Calculations on Ge5As5P16 in P-1 with r2SCAN+rVV10 yield a magnetic moment of 0.00 μB per atom.

Calculations on CuAuAl2Te4 in I-4 with r2SCAN meta-GGA yield a magnetic moment of 0.00 μB per atom.